Task: estimate the PET-MAD-S 1.6 (machine-learned potential) result for B2MoTi2 (space group P4/mbm).
Answer: K0 191 GPa

Q: What does HISS give for KS2Sb (space group P-3m1)?
A: The effective mass of electrons is 0.25 m_0.

Task: estimate the MACE-MPA-0 (machine-learned potential) result for NbNi3 (space group Fmmm).
Answer: ω_max(Γ) of the simulation cell 245.3 cm^-1

Task: estimate the MACE-MPA-0 (machine-learned potential) result for Ag2AlIn5 (space group I4/mmm).
Answer: lowest Γ-point phonon frequency excluding acoustic modes (imaginary reported as negative) -43.02 cm^-1

Q: What does r2SCAN meta-GGA give for Mg6OSe5 (space group P31m)?
A: The effective mass of electrons is 0.24 m_0.

Q: What does GGA-PBEsol give for ClCs5F4 (space group C2/m)?
A: The lowest Γ-point phonon frequency excluding acoustic modes (imaginary reported as negative) is 31.57 cm^-1, the mean high-frequency relative permittivity is 2.463 and the static refractive index n(0) averaged over directions is 1.570.

Q: What does HSE06 hybrid DFT give for Cu2HgBr2ClI (space group P1)?
A: The heat of formation is -0.58 eV atom⁻¹.

Task: estimate the r2SCAN meta-GGA result for BaIO6RbSr (space group R3).
Answer: lowest Γ-point phonon frequency excluding acoustic modes (imaginary reported as negative) 30.78 cm^-1, mean high-frequency relative permittivity 2.985, static refractive index n(0) averaged over directions 1.728 and extraordinary minus ordinary refractive index -0.059

Task: estimate the MACE-MPA-0 (machine-learned potential) result for Al3Mn2Ru (space group P4/mmm).
Answer: elastic tensor component C44 108.3 GPa, ν_VRH 0.253, longitudinal wave velocity of the polycrystalline aggregate 6.026 km s⁻¹, transverse elastic wave velocity in the polycrystal 3.465 km s⁻¹ and θD from the mean sound velocity 481.2 K

Q: What does rMS-RPBEl give for Ni2Ta (space group P6/mmm)?
A: The heat of formation is -0.17 eV atom⁻¹.

Task: estimate the r2SCAN+rVV10 result for Cu2Ga3Sr (space group P6/mmm) (fixed SrPd2Ga3 cell).
Answer: electronic density of states near the Fermi level (within about 0.2 eV) 0.285 states/eV per atom

Task: estimate the HSE06 hybrid DFT result for Ti3IrCo2 (space group P4/mmm).
Answer: calculated band gap Eg 0.00 eV

Task: estimate the PET-MAD-S 1.6 (machine-learned potential) result for AgV5 (space group Cmmm) (remark: without LO-TO splitting).
Answer: top zone-centre optical mode 276 cm^-1

Q: What does GGA-PBEsol give for InGaPSb (space group P2221)?
A: The average volume per atom is 26.8 Å³/atom.

Q: What does HSE06 hybrid DFT give for Cd3Mg2S4Se (space group Imm2) (+1.5% biaxial (001) strain at constant perpendicular cell length)?
A: The calculated Eg (direct) is 2.571 eV.

Q: What does GGA-PBEsol give for SnSrTe2 (space group R-3m) (remark: without LO-TO splitting)?
A: The top zone-centre optical mode is 134 cm^-1.

Task: estimate the vdW-DF-cx result for Br3Mo (space group C2/m) (fixed MoCl3 cell).
Answer: largest local magnetic moment (spin contribution) 1.468 μB

Task: estimate the GGA-PBEsol result for NaMg2AlS4 (space group I-42m).
Answer: elastic tensor component C33 40.46 GPa, elastic tensor component C44 26.53 GPa, ν_VRH 0.360, longitudinal wave velocity of the polycrystalline aggregate 5.527 km s⁻¹, transverse elastic wave velocity in the polycrystal 2.582 km s⁻¹ and θD from the mean sound velocity 306.7 K

Task: estimate the PET-OMat-S (machine-learned potential) result for AuInSb2 (space group P-4m2) (remark: doubtful: it relaxed to a cell whose proportions differ from the given one's by over 8%; without LO-TO splitting).
Answer: top zone-centre optical mode 160 cm^-1

Task: estimate the TASK result for LiZrRuSb (space group F-43m).
Answer: effective mass of electrons 0.50 m_0

Q: What does GGA-PBEsol give for GeTiV (space group P4/nmm)?
A: The lowest Γ-point phonon frequency excluding acoustic modes (imaginary reported as negative) is 124.8 cm^-1.

Task: estimate the MACE-MPA-0 (machine-learned potential) result for NO3Tl (space group R3m) (remark: doubtful: it relaxed to a cell whose proportions differ from the given one's by over 8%; without LO-TO splitting).
Answer: top zone-centre optical mode 1290 cm^-1

Q: What does sX-LDA give for SeZn (shear strain of +2.25% between the [110] and [001] directions)?
A: The calculated Eg (direct) is 2.227 eV.
Experimentally, unstrained SeZn (zincblende, F-43m) has a band gap of 2.7 eV (298 K).

Q: What does PET-OMAD-S (machine-learned potential) give for AsIn4P2Sb (space group P3m1) (remark: without LO-TO splitting)?
A: The top zone-centre optical mode is 309 cm^-1.